Calculations on a Zr atom (bonded to 4 Cl, and to O of the surface) of intact adsorbed ZrCl4 on dried a-SiO2 slab with a free OH coverage of 1.4 nm⁻² and strained Si exposed at the surface (adsorbed at an areal density of 0.69/nm²) with HSE06 ΔSCF on r2SCAN+rVV10 geometries (remark: not checked against measurements; one small patch, and a learned potential made the glass; the surface is metastable, as it has a lower form; at best metastable, as a reacted form is lower; less sure for a transition metal in a compound) yield a ΔBE(Zr 3d5/2) vs. gas-phase ZrCl4 (reference Zr bonded to 4 Cl) of -1.04 eV.

Calculations on a surface Zr atom (bonded to 6 O, and to N of the adsorbate; 1.3 Å below the adsorbate-free surface's top heavy atom) beside intact adsorbed SiMe2(NMe2)2 on hydroxyl-covered monoclinic ZrO2(-111) with a bridging OH density of 4.5 × 10¹⁴ cm⁻² (adsorbed at an areal density of 0.75/nm²) with r2SCAN ΔSCF on r2SCAN+rVV10 geometries (remark: its lab check passed, but had no case like this; a bond of the surface opens; less sure for a transition metal in a compound) yield a XPS chemical shift of Zr 3d5/2 from the substrate component of 0.20 eV, an initial-state contribution to the Zr 3d5/2 core-level shift relative to the substrate peak of 0.22 eV and a core-hole screening contribution to the Zr 3d5/2 BE shift relative to the substrate signal of -0.02 eV.